## TaNb3W4 (I4mm)
MS0 results
computed band gap: 0.00 eV

## Ga2AsSb (P21), (001) surface, 10.9 Å film
WC results
computed band gap: 0.00 eV
measured: bulk GaAs0.5Sb0.5 (alloy, F-43m): band gap = 0.81 eV

## Ta₂NiAl₃ (P6₃/mmc, No. 194), (10-10) facet, 4.4 Å thick film
DFT (LDA) results
computed band gap: 0.00 eV

## MgCd₄S₂Te₃ (R3m, No. 160), (11-20) facet, 4.4 Å thick film
hybrid DFT (HSE06) results
computed band gap: 3.05 eV

## Pt5In2Ga (Pbam)
DFT (LDA) results
computed band gap: 0.00 eV

## AuHf (P4/nmm)
DFT (LDA) results
computed band gap: 0.00 eV

## TaRu₅Si₄ (P4/mmm, No. 123)
DFT (PBEsol) results
computed band gap: 0.00 eV

## barium hexafluoronickelate(IV) (BaNiF₆) (R-3m, No. 166), (11-20) facet, 7.3 Å thick film
HISS+SOC results
computed band gap: 5.12 eV

## TaRu (Cmmm), (110) surface, 9.0 Å film
HSEsol results
computed band gap: 0.00 eV

## Sr₃Rh₄Zn₂, (001)-oriented film, slab thickness of about 8 Å, indexed in the ordered cell, Rh atoms nearest the surface replaced with Pt
DFT (r2SCAN) results
computed band gap: 0.00 eV

## Pb₄SnS₄Se (Imm2, No. 44)
DFT (PBEsol) results
computed band gap: 0.00 eV

## La₂Au₃CuAl₄ (P-4m2, No. 115)
DFT (r2SCAN) results
computed band gap: 0.00 eV